DFT results

With HSE06, we obtain for a (010)-oriented film of W5Ag intermetallic (thickness ≈ 14 Å, indexed as {100} in the underlying cubic cell, Ta substituted for the outermost W) a computed energy gap of 0.00 eV. Calculations on a (010) slab of Ni2B (dinickel boride) [Pnma] (9.6-Å-thick slab) with HSE06 yield a computed energy gap of 0.00 eV. Measurements on bulk Ni2B (I4/mcm) find a band gap of 0 eV (metallic, no gap). With r²SCAN, we obtain for Ta4Mo2ZnGa3 [Amm2] a computed energy gap of 0.00 eV. Calculations on WAl [Fd-3m] with PBEsol yield a computed energy gap of 0.00 eV. Calculations on the (100) surface of MgSnFeF6 [C2] (7.9 Å film) with HSE12s yield a computed energy gap of 4.38 eV. With r²SCAN, we obtain for a (11-20)-oriented film of AlZnPS (≈13-Å-thick layer with the outermost P substituted by As, indices in the ordered crystal's lattice basis) a computed energy gap of 2.16 eV. With rMS-RPBEl, we obtain for Sr4Mg5La intermetallic [P4/mmm] a computed energy gap of 0.00 eV. With DSH, we obtain for NbK3O2S2 [Fmm2] a computed energy gap of 5.75 eV. Calculations on Y4CoAg intermetallic [C2/c] with PBEsol yield a computed energy gap of 0.00 eV. Calculations on a (10-10) slab of SrPtIn intermetallic [P-62m] (13.1-Å-thick slab) with HSE06 yield a computed energy gap of 0.00 eV. With r²SCAN, we obtain for a (10-10) slab of AgAlSe2 (silver aluminum selenide) [R-3m] (4.3-Å-thick slab) a computed energy gap of 0.00 eV. Experimentally, bulk AgAlSe2 (chalcopyrite, I-42d) has a band gap of 2.55 eV. With HSE06, we obtain for a (110) slab of Sc3Ir2Cu intermetallic [P4/mmm] (8.9-Å-thick slab) a computed energy gap of 0.00 eV. With HLE16, we obtain for Ca4GeS5 [I4] a computed energy gap of 3.08 eV. Calculations on a (110) slab of AgSnBi intermetallic [I4mm] (11.9-Å-thick slab) with WC yield a computed energy gap of 0.00 eV. Calculations on ZrSSe [P2/m] with optB86b-vdW yield a computed energy gap of 0.42 eV. Measurements on ZrSSe (P-3m1) find a band gap of 1.46 eV (single crystal, n-type, approximate). With r²SCAN, we obtain for the calcium platinum palladium germanide CaPtPdGe2 [I-4m2] a computed energy gap of 0.00 eV.